Formula & Case & Theory & Remark & Ground-state q_Bader(Hf) [e] & Bader charge on Hf in the core-hole state, including the charge of the hole [e] \\
\hline
a-HfO2 (6.7 OH/nm²) & surface Hf atom (bonded to 6 O, and to N of the adsorbate; 3.2 Å below the adsorbate-free surface's top heavy atom) beside intact adsorbed NMe3, coverage 0.84 per nm² & r2SCAN on r2SCAN+rVV10 geometries & one small patch, and a learned potential made the glass & 2.62 & 2.75 \\